[rev-vdW-DF2] α-quartz SiO2(0001) surface with 9.7 geminal silanols/nm², band of the antisymmetric C-H stretch of CH3 bonded to Si (6 modes per cell) at the reacting site after the step O-H* + SiMe3(NMe2) → O-SiMe3* + HNMe2, 1.4 nm² supercell (remark: the product may have lower forms): average length of the stretching bonds = 1.103 Å